DFT results

1. non-crystalline In₀.₇₇Hf₀.₂₃O₁.₆₁₅: r²SCAN+rVV10 (remark: a learned potential made the glass) mass density (ρ) 7.490 g/cm³, E-modulus 121 GPa, average number of nearest neighbors per cation 5.82, average distance between bonded atoms 2.147 angstrom, ΔE_form -2.28 eV/atom